Simulation summary

We ran HSE06 ΔSCF on r²SCAN+rVV10 geometries on a C atom (in a molecule with no bond to the surface; bonded to 3 H and C) of intact adsorbed SiMe3(OEt) on silanol-terminated SiO₂ (α-cristobalite, (101) face) with 4.9 single ≡Si–OH sites per nm² (coverage 0.61 per nm²) (remark: its lab check passed, but had no case like this) and found that its C 1s BE (vs. E_vac of the adsorbate-free surface, one-point calibration to experiment) is 290.50 eV. When a C atom (bonded to 2 N, and to Hf of the surface) of intact adsorbed 1,3-dimethylimidazol-2-ylidene on monoclinic HfO₂(1̄11) hydroxylated to 2.3 bridged and 2.3 terminal OH groups/nm² (coverage 0.76 per nm²) is calculated with PBEsol ΔSCF on r²SCAN+rVV10 geometries (remark: its lab check passed, but had no case like this), the C 1s BE (vs. E_vac of the adsorbate-free surface, one-point calibration to experiment) is 291.04 eV.